First-principles data

According to DFT (PBEsol), the (101̄1) facet of kotulskite (palladium monotelluride) (P6₃/mmc, #194) has a work function of 4.69 eV.
At the r2SCAN meta-GGA level, the (1 1 1̄) Au₂Ga₂S₃Te surface (C2, #5) (remark: perhaps lowered by a distortion) shows a surface energy of 0.24 J/m2.
According to r2SCAN+rVV10, the (012) surface of Sr2P2O7 (Pnma) has a surface energy of 0.86 J/m2.
At the the study of doping limits (r2SCAN, against HSE06's band edges) level, B₃BaLiS₆ (Cc, #9) shows a n-type doping limit below the conduction-band bottom of 1.16 eV, a p-type doping limit above the valence-band top of 1.18 eV and a lower doping limit of 1.16 eV.
At the r2SCAN meta-GGA level, ThSc2 (R-3m) shows a volume of 27.1 Å³/atom.
At the r2SCAN meta-GGA level, As₂Cu₄K (R3̄m, #166) shows a magnetic moment of 0.00 μB/atom.
At the r2SCAN meta-GGA level, K4HfO4 (P-1) shows a formation energy of -2.27 eV/atom.
According to RPBE, the (1 1 0) Mo₄Si₃V surface (I4/mcm, #140) has an adsorption energy of O by RPBE of -0.81 eV.
At the r2SCAN meta-GGA level, RuV₅ (Cmmm, #65) shows a calculated band gap of 0.00 eV.
According to r2SCAN meta-GGA, Sr2Bi2Se5 (P-3m1) has an electronic permittivity by r2SCAN of 9.54.
According to HSE06 hybrid DFT, GaN₂Sc (Pna2₁, #33) has a magnetic moment of 0.00 μB/atom.
According to r2SCAN meta-GGA, ScSi2 (I41/amd) has a formation energy of -0.39 eV/atom.
According to r2SCAN meta-GGA, SrGa2B2O7 (Cmcm) has a density of 4.29 g/cm³, an energy above competing phases of 5 meV/atom and a cohesive energy of 5.88 eV/atom.
At the r2SCAN meta-GGA level, the (01-12) surface of Ba2PrSbO6 (R-3) shows an adsorption energy of H on an anion of -0.22 eV.
At the HSE06 with spin-orbit coupling level, tetradymite (Bi₁₄S₈Te₁₃) shows an excess of the least direct gap over the band gap by HSE06 with spin-orbit coupling of 0.00 eV and a narrowing of HSE06's band gap by spin-orbit coupling of 0.76 eV.
At the r2SCAN meta-GGA level, the (0 1 0) CuMg₂ surface (Fddd, #70) shows a surface energy of 1.11 J/m2.
At the the study of a defect (r2SCAN, against HSE06's band edges) level, Ti on V's site in Sr7V4Te12O41 (P-1) shows a defect's formation energy in mid-gap, under the growth that favours it of 0.99 eV.
According to DFT (PBEsol), NdScSi (I4/mmm, #139) has a density of 5.12 g/cm³ and a states at Fermi level of 1.18 per eV per atom.
According to r2SCAN meta-GGA, FeMnZr (Amm2, #38) has a density of 7.16 g/cm³, an energy above competing phases of 44 meV/atom, a cohesive energy of 4.67 eV/atom and a states at Fermi level of 0.60 per eV per atom.
According to r2SCAN+rVV10, Cd₄Se₃Te (I4̄2m, #121) has a density of 5.66 g/cm³, an energy above competing phases of 8 meV/atom and a cohesive energy of 2.65 eV/atom.
At the r2SCAN meta-GGA level, Au₅Ba (P6/mmm, #191) shows a density of 13.96 g/cm³, an energy above competing phases of -39 meV/atom, a cohesive energy of 3.68 eV/atom and a states at Fermi level of 0.48 per eV per atom.
According to HSE06 hybrid DFT, AgBi5Nb4O18 (Cm) has a calculated band gap of 3.85 eV.
According to DD-RSH-CAM with spin-orbit coupling, monoclinic cadmium orthotellurate has a calculated excess of the least direct gap over the band gap by DD-RSH-CAM of 0.00 eV.
At the HSE06+D3 level, InSiTe₃ (P3̄1m, #162) shows a magnetic moment of 0.00 μB/atom.
At the r2SCAN meta-GGA level, a dilute Pt impurity in Co₂₅Ru₄ (I4̄3m, #217) shows a heat of solution of Pt of -0.56 eV, a heat of solution of Pt at saturation of -0.09 eV and a change of volume by one atom of Pt of 4.0 Å³.
At the HSE06 hybrid DFT level, SrTiSi2O7 (Cmcm) shows a formation energy of -3.09 eV/atom.
According to HSE06+TS (on r2SCAN+rVV10's structures), FeNbTe₃ (P2₁/m, #11) (scheme: MBD-FI, parts: layers) has an exfoliation energy in HSE06+TS of 29.8 meV/Å².
At the rev-vdW-DF2 level, Te₄TiZr (P2/m, #10) shows a formation energy of -0.79 eV/atom.
At the r2SCAN meta-GGA level, the (2 1 1) Ni₂Sc₂Sn surface (P4/mbm, #127) (spin-paired calculation) shows a surface energy of 1.42 J/m2.
According to r2SCAN meta-GGA, NaCa3Al5SiO13 (P1) has a volume of 14.6 Å³/atom.
According to HSE06 hybrid DFT, O₄PdSm₂ (Cmce, #64) (remark: 4f levels left out) has a calculated least direct gap of 1.78 eV.
At the r2SCAN meta-GGA level, the (130) surface of Sc4BiSe2 (Cmcm) shows a surface energy of 0.66 J/m2.